Computed values

| compound | space group | case | method | remark | surface energy per unit area [J/m2] |
|---|---|---|---|---|---|
| rhombohedral BaIrRh₂In₄ | R-3m | (10-10) surface plane, d_slab = 3.9 Å | PBEsol | - | 1.06 |
| monoclinic MgCu₅ | C2/m | (110) surface plane, d_slab = 10.0 Å | HSEsol | doubtful: it includes the strain energy of another functional's geometry | 1.57 |
| orthorhombic Zr₃Ni | Cmcm | (100) surface plane, d_slab = 8.0 Å | PBEsol | - | 1.95 |
| trigonal CsScMnBr₆ | P312 | (11-20) surface plane, d_slab = 10.2 Å | HSE06 | - | 0.14 |